Computed values

[r2SCAN] cubic Y2O3 [Ia-3, #206], migration of the F interstitial, path: the lowest for long-range travel, charge -1 (remark: a rival form or path lies close; not checked against measurements): ΔV_m (> 0 if the migration barrier rises under compression) = 2.8 Å^3, dE_m/dε for in-plane biaxial strain, (001) plane (ε > 0 in tension, min. over orientations) = -70 meV/%, maximum ∂E_m/∂ε_biax over orientations, (001) plane, tensile strain positive = 29 meV/%, lowest (signed) strain coefficient of the migration energy among orientations, under uniaxial tension along [110] = -70 meV/%, upper limit over orientations of the slope of hopping barrier versus tensile strain, uniaxial loading along [110] = 29 meV/%
[r2SCAN+rVV10//rev-vdW-DF2] surface reaction Mo(CH2CHCH2)_ads → Mo(CH2CHCH)_ads + H_ads on single-crystal Mo(110) (remark: this method puts whole depositions too far uphill): reaction energy relative to isolated adsorbed species, without coadsorbate interactions = -0.29 eV
[rev-vdW-DF2//r2SCAN+rVV10] bare TiN(100), reaction TiCl4 → TiCl3* + Cl* at a full inhibitor layer of butanethiol (bound by BuSH → C4H9S* + ½ H2; 5.6 per nm²), 1.78 nm² cell (remark: not checked against measurements; from a constrained structure, not a true saddle; the inhibitors move aside, over an unknown barrier; the reference layer relaxed to a lower form; the top may be a constrained point on the way into the layer): energy of the transition state with respect to the separated reactants = 2.48 eV, ΔE_TS = E_TS(with inhibitor) − E_TS(without inhibitor), best site on each surface = 5.09 eV
[r2SCAN+rVV10] bare tungsten(110), inhibitor layer of phenylphosphonic acid (bound by PhPO3H2 → PC6H6O3* + ½ H2), supercell area 1.48 nm², surface density 0.7 molecules per nm²: E_vac − E_F = 4.16 eV
[HSE06] monoclinic ZnGaInO4 [P2/m, #10], W_In–V_Ga center, Ga and Zn ordered in rows, charge +1, spin 1/2, on the In site with 6 O at a mean 2.19 Å, about C1 symmetry, nucleus: Zn with 4 O at 1.94 to 2.00 Å, 1.97 Å from the atom with the most spin (remark: not fully relaxed; the isotropic part lacks core polarization): isotropic part of the zinc-67 hyperfine coupling = -17.3 MHz, b(⁶⁷Zn) (hyperfine convention A∥ = a + 2b) = -1.95 MHz
[r2SCAN+rVV10] Si(100)-(2×1) with one H on each dimer atom and adsorbed C2H2, not dissociated, surface concentration 0.85E14 cm-2 (remark: at best metastable, as a reacted form is lower in r2SCAN+rVV10): VL shift upon adsorption = -0.01 eV
[LDA] wurtzite AlN alloyed with Ca and Ti at 16.7% and 16.7% of the cation sites, respectively, (0001) film, equibiaxial strain -2%, one SQS realization (Al32Ca8Ti8N48), single polarization domain (remark: the same calculation in r2SCAN+rVV10 missed its lab check): effective piezoelectric coefficient d33,f of a clamped film along the film normal = 4.84 pm/V
[HSE06 at r2SCAN's lattice] monoclinic HfO2, C_O–Sr_Hf center, C1-symmetric defect at the 3-fold O site, q = +4: mean separation of the defect's carbon atom from 3 neighbouring oxygen atoms = 1.278 Å
[RPBE + harmonic transition-state theory on rescaled r2SCAN geometries and vibrations] cubic AlNi3 [Pm-3m, #221], migration of the F interstitial, at 1 bar F2, assuming a dilute solution and no compound formation (remark: not checked against measurements; run without spin, though r2SCAN would give the crystal moments): common logarithm of the permeability coefficient in atoms per metre per second at 100 °C = -1.6, common logarithm of the permeability coefficient in atoms per metre per second at 400 °C = 7.2, common logarithm of the permeability coefficient in atoms per metre per second at 800 °C = 11.3
[r2SCAN with HSE06 band edges + a polaron self-interaction correction] triclinic ordered Hf0.5Zr0.5O2 [P-1, #2], point defect B_Hf, alloy with ordered site occupancies (remark: the host's gap may be too narrow; the carriers probably lie mostly on the host's atoms; this method missed its lab check): ε(0/−) − E_v = 1.11 eV, E_c − ε(0/−) = 4.27 eV
[transition-state theory on rev-vdW-DF2//r2SCAN+rVV10] methylated amorphous SiO2 with 2.8 Si-CH3/nm² and 1.4 OH/nm² (model of SiOCH), reaction O-H* + Ru(EtCp)2 → O-Ru(EtCp)* + EtCpH (Ru(EtCp)2 = bis(ethylcyclopentadienyl)ruthenium) at a full inhibitor layer of butyl(dimethylamino)dimethylsilane (bound by SiMe2(nBu)(NMe2) + H* → SiC6H15* + C2H7N; 0.7 per nm²), A = 1.45 nm², P = 10 Pa (remark: not checked against measurements; one patch of a glass that a learned potential made; the slab may have a lower form; with estimated vibrations): Arrhenius activation energy of the surface reaction starting from the adsorbed state at 250 °C = 2.54 eV, log10(k/s⁻¹) from the adsorbed state at 250 °C = -11.3, log10 of the reverse rate constant in s⁻¹ at 250 °C = 6.7, Arrhenius-form activation energy for release of the gaseous product from the surface at 250 °C = 1.47 eV, log10(k_des/s⁻¹) of the gaseous product at 250 °C = 5.1, base-10 logarithm of the reactive sticking coefficient, 250 °C = -26.1
[LDA] monoclinic ZrO2 (P21/c) alloyed with Ti at 6.25% of the metal sites, -3% biaxial strain relative to the polar phase's (001) plane, lowest-energy orientation for this phase, one Zr30Ti2O64 SQS cell (remark: not checked against measurements): shortest pseudocubic lattice parameter = 4.845 Å, pseudocubic lattice parameter b_pc, with a_pc ≤ b_pc ≤ c_pc = 5.045 Å, longest edge of the pseudocubic cell = 5.346 Å
[collision-limit rate theory on ωB97M-V//ωB97X-D3(BJ)] gas-phase formation of Zr(C2H5)Cl3 and Al(C2H5)2Cl from ZrCl4 and Al(C2H5)3 via ligand exchange (remark: not checked against measurements; no saddle was found, and the real rate may be far lower): log10 k_∞ at 100 °C (upper limit, k_∞ in cm³ molecule⁻¹ s⁻¹) = -9.6, log10 k_∞ at 200 °C (upper limit, k_∞ in cm³ molecule⁻¹ s⁻¹) = -9.6, log10 k_∞ at 300 °C (upper limit, k_∞ in cm³ molecule⁻¹ s⁻¹) = -9.5, log10 k_∞ at 400 °C (upper limit, k_∞ in cm³ molecule⁻¹ s⁻¹) = -9.5
[PBEsol on HSE06 geometries] 4H-SiC, V_Si–O_i center, 4H polytype, charge -1, spin 1/2, on the hexagonal site of Si, about Cs symmetry, nucleus: Si with 4 C at 1.82 to 1.89 Å, 1.82 Å from the atom with the most spin, mean of 2 alike (remark: the isotropic part lacks core polarization): isotropic part of the ²⁹Si hyperfine tensor = 21.2 MHz, ²⁹Si anisotropic hyperfine parameter b (with A∥ = a + 2b) = 0.38 MHz
[LAK] Ru(0001)/a-SiO2/Ru(0001) stack with 1.1 additional O atoms per nm² (remark: one small model of the interface): Bader electrons gained by the electrode per unit interface area = -1.67 per nm²
[ωB97M-V/SMD//B3LYP-D4] the aqueous cleavage of the Si-C bond of Si(OH)3-CH2OH (a cluster model of a low-k film, as made or after a plasma) by F⁻, 3 further explicit waters, etchant at 1 mol/L, associative path (remark: this method missed its lab check): largest free energy barrier at 25 °C measured from the reactants or any preceding minimum = 139.5 kJ/mol, log10 of the reaction rate per bond in 1/s from the Eyring equation at 25 °C with 1 M etchant = -11.6, dilute-limit log k at 25 °C (k = second-order Eyring rate constant per bond in M⁻¹ s⁻¹) = -11.6
[r2SCAN+rVV10] cubic AlSb [F-43m, #216], point defect Ni_Al: nearest-neighbour distance d_NN of Ni (neighbour: Sb), charge 0 = 2.53 Å, displacement of Ni from the lattice site in charge state 0 = 0.09 Å, nearest-neighbour distance d_NN of Ni (neighbour: Sb), charge -1 = 2.51 Å, displacement of Ni from the lattice site in charge state -1 = 0.10 Å, nearest-neighbour distance d_NN of Ni (neighbour: Sb), charge -2 = 2.48 Å, displacement of Ni from the lattice site in charge state -2 = 0.03 Å
[ωB97M-V//ωB97X-D3(BJ)] gas-phase ion-pair formation e⁻ + GaF3(thf) → GaF3⁻ + THF⁺ + e⁻, thf: tetrahydrofuran (remark: not checked against measurements): 0 K thermochemical limit for the reaction = 8.80 eV
[r2SCAN] amorphous indium gallium zinc oxide with an atomic ratio of In:Ga:Zn = 1:2:1, Ga atom (bonded to 5 O; to 4 O without the defect; 4.00 Å from the defect) at an O vacancy holding one H (charge -1; as H on metal; the missing O was bonded to 2 In and 1 Ga; nearest metals Ga at 1.6 Å, In at 1.9 Å, In at 2.3 Å, In at 3.2 Å and Zn at 3.3 Å) (remark: not checked against measurements; a learned potential made the glass; metals trap two of the electrons, and in HSE06 such forms are almost never as stable as charge +1; without the cell's charged background, about 0.2 eV higher per unit of positive charge; with the core hole its sign may differ): initial-state Ga 1s core-level shift (CLS) from the mean Ga binding energy in the defect-free film = -0.12 eV, initial-state Ga 1s core-level shift (CLS) from the same atom's binding energy in the pristine structure = -0.16 eV
[HSE06] zinc-blende Si0.5Ge0.5 [F-43m, #216], point defect B_i, ordered compound, not a random alloy, M_tot(q = 0) = 1 μB, M_tot(q = -1) = 0 μB, q = -1 in a local, not global, energy minimum (remark: one charge is never the lowest (negative U); a lower electronic state was found; other motions may carry the capture; such barriers missed their lab check, and real ones can be far lower): hole capture barrier from Marcus theory (initial charge state -1) = 0.37 eV
[rev-vdW-DF2 on r2SCAN+rVV10 geometries] amorphous-phase SrTiO3, reaction Sr-O + H2O → Sr-OH + H-O of one molecule with one Sr-O bond, at a representative 2.65 Å Sr–O bond, with the attacked Sr coordinated by 7 O, and the leaving O by 1 Ti and 3 Sr at 101°, 116° and 125° to that bond (remark: barely checked against measurements; a learned potential made the glass; other bonds change too; probably about 0.2 eV too low, to judge by coupled cluster on molecules; the search is unsure in glasses with a metal; a higher saddle may lie on the way): saddle-point energy (isolated molecule + pristine glass taken as zero) = 0.30 eV
[LDA] wurtzite-structure GaN with 50% of its cation sites occupied by Sc, (0001) film, equibiaxial strain +1%, one SQS realization (Ga24Sc24N48), single polarization domain (remark: the same calculation in r2SCAN+rVV10 missed its lab check): effective piezoelectric coefficient d33,f of a clamped film along the film normal = 28.69 pm/V
[ωB97M-V/SMD//B3LYP-D4 with no outer waters] aqueous conversion of [Bi(NH3)6(H2O)]³⁺ (capped octahedral, singlet) to [Bi(NH3)6]³⁺ (octahedral, singlet), H₂O(l) used to balance the equation (remark: not checked against measurements): standard Gibbs free energy change at 25 °C = -1.2 kJ/mol
[rev-vdW-DF2] hydroxylated (0001) surface of α-Al2O3 at a bridging OH coverage of 15.3 nm⁻², band of the antisymmetric Mo-F stretch of F bonded to Mo (the lower in wavenumber of 2 such; 2 modes per cell) at the reacting site after the step O-MoF5* + H2O → O-MoF4(OH)* + HF (earlier: MoF6 binds at O-H and loses F as HF), cell area 1.4 nm² (remark: not checked against measurements; the product may have lower forms; less sure, as it couples to atoms that were held): per-cell infrared absorption intensity for light polarized normal to the surface = 37 km/mol